Task: estimate the r2SCAN+rVV10 result for Fe2Ni2Al [R-3m].
Answer: formation energy from the elements -0.2 eV/atom

Q: What does SevenNet-l3i5 (machine-learned potential) give for Ga$_7$P$_2$N$_2$Sb$_3$ [R3m]?
A: The elastic stiffness coefficient c$_{11}$ is 76.85 GPa, the elastic stiffness coefficient c$_{12}$ is 83.65 GPa, the elastic stiffness coefficient c$_{13}$ is 48.91 GPa, the elastic stiffness coefficient c$_{33}$ is 117.0 GPa and the elastic stiffness coefficient c$_{44}$ is 21.49 GPa.

Task: estimate the vdW-DF-cx result for TiV$_2$C$_2$N [C2].
Answer: DOS near E$_F$ (about ±0.4 eV) 0.567 states/eV per atom

Task: estimate the LDA result for PtCu2Al [P4/mmm] (on the lattice of NiCu2Al).
Answer: calculated bandgap energy 0.0 eV